Calculated properties

| Formula | Symmetry | Case | Functional | Remark | Result |
|---|---|---|---|---|---|
| Pd2TeSeO6 | Cm, no. 8 | under uniaxial strain of +2% in the [010] direction | GW (G₀W₀@HSE06) | - | calculated smallest direct gap 3.129 eV |
| SrLiSn | P-6m2, no. 187 | - | MACE-MPA-0 (machine-learned potential) | without LO-TO splitting | top optical phonon 268 cm⁻¹ |
| ScMnGe | P-62m, no. 189 | - | SevenNet-l3i5 (machine-learned potential) | - | shear modulus (Hill average) 39.15 GPa; Young's modulus (Hill average) 103.9 GPa; elastic constant C11 140.9 GPa; elastic constant C12 67.05 GPa; elastic constant C13 86.92 GPa; elastic constant C33 143.7 GPa |
| TiAlO3 | R-3, no. 148 | - | mBEEF | - | net moment 0.20 μB per atom |
| BaOsSbO6 | P312, no. 149 | - | MS-B86bl | - | onset of strong absorption (10 per μm) 2.789 eV; reflectance at 589 nm 16.53 %; refractive index at 589 nm 2.370; extinction coefficient at 589 nm 0.005; refractive index at 193 nm 2.456; extinction coefficient at 193 nm 0.923 |
| PtTi4Al5 | P4/m, no. 83 | under uniaxial strain of -1.2% in the [001] direction | vdW-DF-C09 | - | density of states within about 0.2 eV of the Fermi level 0.610 states/eV per atom |
| Mg2Ge2P3As | C2 | - | DFT (PBEsol) | - | bulk modulus 65 GPa |
| Bi | Pnma | - | DFT (PBEsol) | - | density of states within about 0.4 eV of the Fermi level 0.503 states/eV per atom |